DFT results

Crystal; Symmetry; Case; Method; Remark; Result
hydroxylated m-ZrO2(-111) with 4.5 bridging OH/nm²; -; "reaction Ru(tmm)(CO)3 → Ru(tmm)(CO)2* + CO (Ru(tmm)(CO)3 = tricarbonyl(trimethylenemethane)ruthenium) at a full inhibitor layer of 3-hexyne (bound by hexyne + H* → C6H11*; 3.0 per nm²), less one molecule per cell,, 1.33 nm² cell"; HSE06-D3(BJ)//r2SCAN+rVV10; "not checked against measurements; an unconfirmed saddle; the reference layer relaxed to a lower form"; "ΔETS (vs. separated reactants) 1.47 eV; Ea from the adsorbed state 2.05 eV; ΔETS, inhibited minus uninhibited surface, each at its best site 0.76 eV"
anatase TiO2:Mg,Ta (1 Mg and 2 Ta at Ti sites, 8-formula-unit cell); -; lowest arrangement found, stress-free, space group Cm, the ideal anatase cell's axes a ≤ b, single domain at 0 K and fixed strain; LDA; the same calculation in r2SCAN+rVV10 missed its lab check; "effective dielectric constant along the b axis over a ±1 MV/cm field range 55.4; induced dipole moment per unit volume along b at 1 MV/cm (dielectrically stiffer sense) 4.76 μC cm⁻²; charged energy density for a b-axis field of 1 MV/cm with the dielectrically stiffer polarity 2.29 J/cm³; induced polarization ΔP at E = 1 MV/cm in the more polarizable sense of b 4.87 μC cm⁻²; energy-storage density W at E = 1 MV/cm (E ∥ b, softer polarity) 2.36 J/cm³"
Ru(0001)-(2×2) with 0.25 ML of O in hcp sites; -; "C atom (in C9H9O3Ru; bonded to 2 H, C and Ru; C-C 1.42 Å, C-Ru 2.25 Å) of the adsorbed product of the step Ru(dmbd)(CO)3 → C9H9O3Ru* + H* (Ru(dmbd)(CO)3 dissociates at a C-H bond of one of the diene's methyls; dmbd = 2,3-dimethylbutadiene), coverage 0.99 per nm²"; r2SCAN ΔSCF on r2SCAN+rVV10 geometries; "its lab check passed, but had no case like this; the product may have lower forms"; binding energy Eb of the carbon 1s level with respect to the Fermi energy after calibration to one experimental line 284.34 eV
gaseous AlF2I; -; name: difluoroiodoaluminium; B2GP-PLYP-D3(BJ)//ωB97X-D3(BJ); -; "vertical IE 10.53 eV; adiabatic ionization potential 10.13 eV"
P-4m2 Si3Ge with 0.694% of the Si atoms replaced by P (2.5×10²⁰ cm⁻³); -; ordered alloy, periodic array of neutral dopants, site beside 4 Si, at the undoped r2SCAN lattice, site symmetry -42m, no spin-orbit coupling; r²SCAN; "the same calculation in HSE06 missed its lab check; another form is close in energy, and other methods may prefer it"; calculated bandgap shift upon doping, measured between the host-like band edges -0.002 eV
Si(100)-(2×1), with one Cl on each dimer atom; -; C atom (bonded to 2 N, and to Si of the surface) of intact adsorbed 1,3-dimethylimidazol-2-ylidene, coverage 0.85 per nm²; PBEsol ΔSCF on r2SCAN+rVV10 geometries; "a bond of the surface opens; less sure, as electrons probably drifted into a level that the hole pulls down"; C 1s core ionization energy (relative to the vacuum level of the surface with no adsorbate, calibrated using one experimental peak) 292.08 eV
amorphous InGaZnO4 of low density (5.53 g/cm³); -; O atom (neighbours Ga at 1.89 Å (which has 5 O), In at 2.08 Å (6 O), In at 2.20 Å (6 O)), defect-free, quenched sample 1, 1 eV broadening, energy scale calibrated to ZnO's measured peak; r2SCAN with a full core hole; "not checked against measurements; a learned potential made the glass"; "peak absorption cross section at the oxygen K edge (1st peak out of 3) 0.94 Mb; O K-edge XAS intensity at the top of peak 2 of 3 (as a cross section) 0.55 Mb; oxygen K-edge X-ray absorption cross section at peak 3 of 3 0.45 Mb"
oxidative addition reaction [Rh(acac)] + Si2H6 → [Rh(SiH3)2(acac)] in the gas phase; -; acac: acetylacetonate; ωB97M-V//ωB97X-D3(BJ); "this method missed its lab check on transition metals' reaction enthalpies; a ground state's spin is unsure; a species has a lower, rearranged form; the bond is only partly broken in the product"; "reaction enthalpy ΔHr (298 K) -218.7 kJ mol⁻¹; Gibbs free energy of the products relative to the reactants at 100 °C and 1 bar -151.2 kJ mol⁻¹; Gibbs free energy of the products relative to the reactants at 200 °C and 1 bar -132.6 kJ mol⁻¹; Gibbs free energy of the products relative to the reactants at 300 °C and 1 bar -114.0 kJ mol⁻¹; Gibbs free energy of the products relative to the reactants at 400 °C and 1 bar -95.6 kJ mol⁻¹"
bare W(110); -; "reaction [CH3O3S]* + Mo(CO)6 → [CH3O3S]Mo(CO)5* + CO at a full inhibitor layer of methanesulfonic acid (bound by MeSO3H → CH3SO3* + ½ H2; 6.1 per nm²), 1.48 nm² cell, gas at 10 Pa"; transition-state theory on optB88-vdW//r2SCAN+rVV10; "not checked against measurements; with estimated vibrations"; "Arrhenius activation energy at 250 °C, relative to the adsorbed state 1.11 eV; log10(k/s⁻¹) from the adsorbed state at 250 °C -0.7; decadic logarithm of the reverse reaction rate constant, k in s⁻¹, at 250 °C 8.5; log10 of the reaction probability per surface collision at 250 °C -13.7"
Cu (111), bare; -; "reaction [C5H4N]* + Hf(OtBu)4 → OtBu* + [C5H4N]Hf(OtBu)3* (Hf(OtBu)4 = tetrakis(tert-butoxo)hafnium) at a full inhibitor layer of pyridine (bound by pyridine → C5H4N* + ½ H2; 4.7 per nm²), less one molecule per cell,, 1.48 nm² cell, gas at 10 Pa"; transition-state theory on rev-vdW-DF2//r2SCAN+rVV10; "not checked against measurements; a surface atom is drawn up, over an unknown barrier; from a constrained structure, not a true saddle; the final products' energy is unknown; with estimated vibrations"; "log₁₀ of the net reaction rate per surface site (s⁻¹) at 150 °C, side reactions ignored -32.6; log₁₀ of the net reaction rate per surface site (s⁻¹) at 250 °C, side reactions ignored -27.2; log₁₀ of the net reaction rate per surface site (s⁻¹) at 350 °C, side reactions ignored -23.5"
the reaction CH3C(CH)OH* → CH3C(CH)O* + H* on Si-terminated MnP-type RhSi(011) (axes b < a < c); -; -; RPBE//rev-vdW-DF2; -; activation barrier relative to the adsorbed reactant 0.87 eV
SiOCH, modeled as methylated amorphous SiO2 with 2.8 Si-CH3 and 1.4 OH per nm²; -; reaction O-H* + Mo(C6H6)2 → O-Mo(C6H6)(C6H6·H)*, 1.45 nm² cell; ωB97M-V//r2SCAN+rVV10; "not checked against measurements; a structure isn't fully relaxed; one patch of a glass that a learned potential made; the slab may have a lower form"; ΔE_rxn (separated reactants → adsorbed products) -0.47 eV
unsupported r-HfO2(111) film (R3, 5 cation layers); -; indexed on a 5.1 × 5.1 × 5.1 Å cell, at +1.5% biaxial strain, bare, faces named by its polarization as cut; r2SCAN+rVV10; "not checked against measurements; the film left that phase as it relaxed, and what it became depends on the search"; "mean bond length in cation plane 1 from the P+ surface 2.111 Å; mean bond length in cation plane 2 from the P+ surface 2.125 Å; mean bond length in cation plane 3 from the P+ surface 2.127 Å; mean bond length in cation plane 4 from the P+ surface 2.128 Å; mean bond length in cation plane 5 from the P+ surface 2.112 Å"
wurtzite AlN doped with 41.7% Lu on the cation sites; -; stress-free, one quasi-random Al28Lu20N48 cell; r2SCAN+rVV10; -; "Bader charge of Al (average) 2.48 e; Bader charge of Lu (average) 1.92 e; Bader charge of N (average) -2.25 e"
aqueous conversion of [Fe(C2H3O3)(H2O)4]²⁺ (octahedral, sextet, ligand bound by 1 alcohol O and 1 carboxyl O, protonated at carboxyl O) to [Fe(C2H3O3)(H2O)4]²⁺ (octahedral, sextet, ligand bound by 1 alcohol OH and 1 carboxyl O, protonated at coordinated alcohol O); -; ligand, in any protonation state: glycolate; PBE0-D3(BJ)/SMD//B3LYP-D4 with no outer waters; not checked against measurements; standard Gibbs energy difference (products − reactants) at 25 °C 5.1 kJ mol⁻¹
vacancy-compensated antipolar Pbca-Hf0.5Zr0.5O2 (6.25 cation% Y, 6.25 cation% Sc, 3.12% of O sites vacant); -; stress-free, one quasi-random Hf14Zr14Y2Sc2O62 cell; r2SCAN+rVV10; -; "Bader charge of Y (average) 2.25 e; Bader charge of Hf (average) 2.72 e; Bader charge of Zr (average) 2.68 e; Bader charge of Sc (average) 2.12 e; Bader charge of O (average) -1.36 e"
otherwise clean Ge(001)-2×1, with one P atom as the first atom's partner in its dimer; -; reaction H* + H* → H2(g) (recombinative desorption) at neighbouring atoms of two dimers in one row (Ge-H and Ge-H), 2.56 nm² cell; RPBE//r2SCAN+rVV10; r2SCAN+rVV10 missed its lab check on barriers; "energy barrier 1.39 eV; reverse reaction barrier relative to the adsorbed product state 0.49 eV"
amorphous InZnO_x (In/Zn = 1/3); -; "Zn atom (bonded to 5 O; 3.41 Å from the defect) at an O vacancy holding one H (charge -1; as H on metal; the missing O was bonded to 1 In and 3 Zn; nearest metals Zn at 1.5 Å, Zn at 1.7 Å, Zn at 1.8 Å, Zn at 2.6 Å and Zn at 2.9 Å)"; HSE06 on r2SCAN geometries; "such values missed their lab check; a learned potential made the glass; metals trap two of the electrons, and in HSE06 such forms are almost never as stable as charge +1"; electric quadrupole interaction constant C_Q(⁶⁷Zn) 10.2 MHz
CH2OH adsorbed on the Ni/Si-terminated NiSi(111) surface; -; -; optB88-vdW//rev-vdW-DF2; the same calculation in rev-vdW-DF2 missed its lab check; energy of formation from CH4(g), H2O(g) and H2(g) 0.50 eV
clean TiN(100); -; "C atom (bonded to H and 2 C; one of 2 alike) of intact adsorbed CoCp(CO)2, coverage 0.86 per nm²"; RPBE ΔSCF on r2SCAN+rVV10 geometries; "not checked against measurements; partly dissociated, with a bond stretched by over 18%"; core-level C 1s binding-energy shift (relative to C bonded to H, 2 C and Co in gaseous CoCp(CO)2, after adding the adsorbate-free surface's work function) -4.21 eV
a regular Si-O bond near the interface of HfO2/SiO2 on Si0.75Ge0.25(001) strained to Si; -; 0.5 Å into the amorphous SiO2 from interface 1, the upper (001) face of Si0.75Ge0.25 against SiO2, total charge 0, reaction: Si-O + H2O → Si-OH + H-O; RPBE + transition-state theory with a kT/h prefactor; "one path at one site in one model; the end differs between HSE06 and r2SCAN; not checked against measurements"; "log10 kr (s⁻¹, ZPE-corrected, T = 125 °C) 9.7; log10 kr (s⁻¹, ZPE-corrected, T = 400 °C) 11.2"
α-AlF3(01-12) with a single AlF3 ad-unit; -; reaction Al(CH3)* + 2 F* → AlF2(CH3)(g) at the added Al atom (originally bonded to 5 F), 1.92 nm² cell; r2SCAN+rVV10; not checked against measurements; desorption energy of the volatile etch product 3.41 eV
Al(C2H5)2Cl adsorbed on Al-terminated Al3Ti(110); -; -; rev-vdW-DF2; "this method missed its lab check on binding energies; some starts fell apart, so it may be short-lived"; "adsorption Gibbs free energy ΔG_ads(T, p) at T = 200 °C and p = 10 Pa, harmonic approximation 0.08 eV; adsorption Gibbs free energy ΔG_ads(T, p) at T = 300 °C and p = 10 Pa, harmonic approximation 0.35 eV; adsorption Gibbs free energy ΔG_ads(T, p) at T = 400 °C and p = 10 Pa, harmonic approximation 0.62 eV"
InN; No. 186; IDB* inversion domain boundary on (11-20); LDA on r2SCAN geometries; not checked against measurements; planar fault energy 264 mJ/m²
otherwise H-covered Ge(001)-2×1, strained by −1.5% in its plane; -; "reaction Cl* + H* → HCl(g) (recombinative desorption; both atoms leave one Ge atom) with both atoms from the first of two neighbouring top atoms that aren't dimerised (GeH-Cl and GeH-H), 2.48 nm² cell"; transition-state theory on HSE06-D3(BJ)//r2SCAN+rVV10; r2SCAN+rVV10 missed its lab check on barriers; "log10[k(300 °C)/s⁻¹] -3.0; log10[k(400 °C)/s⁻¹] -0.5; log10[k(500 °C)/s⁻¹] 1.4"
decomposition of adsorbed Al(CH3CH(CH2)CH3)Cl to surface-bound Al(CH3CH(CH2)CH3) and an adsorbed chlorine atom on the Al/Sc-terminated (111) surface of Al3Sc; -; -; RPBE//rev-vdW-DF2; this method puts whole depositions too far uphill; reaction energy relative to isolated adsorbed species, without coadsorbate interactions 0.06 eV
self-trapped hole center in the peroxide configuration (q = +2) in amorphous In-Ga-Zn oxide (2:1:2 cation ratio); -; on atoms within a few Å of an O site at the top of the valence band, originally bonded to Zn at 1.98 Å, In at 2.13 Å, In at 2.14 Å; HISS; "a learned potential made the glass; not checked against measurements, and a related check on crystals missed; a single hole may be bound too weakly; one site in one model; includes a lasting rearrangement of the glass"; U_eff -0.79 eV
amorphous GaZnO_x (Ga/Zn = 1/1); -; "Ga atom (bonded to 4 O; 3.30 Å from the defect) (the lower in coupling of 2 such) at an O vacancy (charge 0; the missing O was bonded to 1 Ga and 3 Zn; nearest metals Zn at 1.5 Å, Ga at 1.7 Å, Zn at 1.8 Å, Zn at 2.5 Å and Ga at 3.3 Å)"; LAK on r2SCAN geometries; "such values missed their lab check; a learned potential made the glass"; ⁷¹Ga quadrupole coupling constant (C_Q) -20.1 MHz
CHCHCH(ads) on Co(0001); -; -; RPBE//rev-vdW-DF2; the same calculation in rev-vdW-DF2 missed its lab check; formation energy relative to CH4(g) and H2(g) 4.21 eV
wurtzite BeO; -; point defect Mo_Be; DD-RSH-CAM; -; "shortest Mo–O separation, defect charge +4 1.74 Å; off-center displacement of Mo (charge state +4) 0.21 Å; shortest Mo–O separation, defect charge +3 1.74 Å; off-center displacement of Mo (charge state +3) 0.28 Å; shortest Mo–O separation, defect charge +2 1.86 Å; off-center displacement of Mo (charge state +2) 0.25 Å"
gas-phase ion-pair formation e⁻ + AlF3(OMe2) → AlF2(OMe2)⁺ + F⁻ + e⁻; -; -; ωB97M-V//ωB97X-D3(BJ); not checked against measurements; thermochemical threshold at 0 K 9.75 eV
amorphous oxide with a metal composition of In:Ga:Zn = 4:1:1; -; "H atom (neighbours In at 1.85 Å (which has 5 O), In at 1.97 Å (5 O); nearest O at 2.46 and 2.50 Å) at an O vacancy holding one H (charge -1; as H on metal; the missing O was bonded to 4 In; nearest metals Ga at 1.7 Å, In at 1.7 Å, In at 1.8 Å, In at 3.2 Å and Zn at 3.6 Å)"; LAK on r2SCAN geometries; "such values missed their lab check, which had only other elements; a learned potential made the glass; it may ionize in a larger cell; metals trap two of the electrons, and in HSE06 such forms are almost never as stable as charge +1"; "²H quadrupole coupling constant C_Q 0.063 MHz; asymmetry parameter η of the electric field gradient tensor 0.05"